scandium magnesium germanide (ScMgGe) (P63/mmc); DFT (LDA); DOS within ~0.2 eV of EF 0.480 states/eV per atom
layered LiRhO2, biaxially strained by -2% in the (0001) plane; PET-OMAD-S (machine-learned potential); V/N 9.1 Å3/atom